{"compound": "Ga1 In1 Te2", "system": "freestanding sheet", "method": "PBE", "mean nearest-neighbor separation [angstrom]": 2.723, "thickness excluding van der Waals radii [angstrom]": 5.325, "lattice parameter along the a axis [angstrom]": 4.252, "average nearest-neighbor distance at the 3-coordinate Te site [angstrom]": 2.798}
{"compound": "Ga3 Rb1", "space_group": "I-4m2, #119", "system": "+2.4% biaxial strain in (100), no Poisson relaxation", "method": "PBE", "mean nearest-neighbor separation [angstrom]": 2.894, "shortest Ga nearest-neighbour distance [angstrom]": 2.526, "maximum first-shell Ga–neighbour separation r_max [angstrom]": 2.921}
{"compound": "CrTe2 (chromium ditelluride)", "system": "freestanding sheet, uniaxial strain ε_yy = +4%, y in-plane and ⊥ shortest lattice vector", "method": "PBEsol", "mean nearest-neighbor separation [angstrom]": 2.668, "thickness excluding van der Waals radii [angstrom]": 3.284, "shortest Cr nearest-neighbour distance [angstrom]": 2.668, "maximum first-shell Cr–neighbour separation r_max [angstrom]": 2.700, "in-plane strain perpendicular to the loading direction [%]": -2.183}
{"compound": "Al1 N4 Sc1 Y2", "space_group": "R3m, #160", "system": "[1-100], [11-20] shear strain component = +3%", "method": "PBEsol", "mean nearest-neighbor separation [angstrom]": 2.243, "shortest Al nearest-neighbour distance [angstrom]": 2.128, "maximum first-shell Al–neighbour separation r_max [angstrom]": 2.248}